Computed values

With DFT (r2SCAN), we obtain for TiMn3Sb4 (P63/mmc) a formation energy of -0.29 eV/atom.